First-principles data

When amorphous W4N with one W atom replaced by Bi (mean over sites) is calculated with PBEsol on r2SCAN geometries (remark: not checked against measurements; a learned potential made the glass; only 1 site gave a value; sites were chosen for an easy hop of the host's atom), the barrier to jump into a neighbouring W vacancy is 0.31 eV and the vacancy-hop activation energy relative to W self-diffusion (migration barrier difference minus binding energy) is -2.28 eV.

When amorphous W36Si14N50 with one W atom replaced by Ge (mean over sites) is calculated with PBEsol on r2SCAN geometries (remark: not checked against measurements; a learned potential made the glass; some hops end in hardly any well; the glass settled further at some sites; sites were chosen for an easy hop of the host's atom), the barrier to jump into a neighbouring W vacancy is 0.65 eV.

We ran RPBE on r2SCAN geometries on amorphous W39Si23N38 with one W atom replaced by Zn (mean over sites) (remark: not checked against measurements; a learned potential made the glass; some hops don't start from their lowest state; sites were chosen for an easy hop of the host's atom) and found that its barrier to jump into a neighbouring W vacancy is 0.49 eV.

We ran PBEsol on r2SCAN geometries on Na on W's site in amorphous W36Si14N50 (mean over sites) (remark: not checked against measurements; a learned potential made the glass; only 2 sites gave a value; sites were chosen for an easy hop of the host's atom) and found that its barrier to jump into a neighbouring W vacancy is 0.88 eV.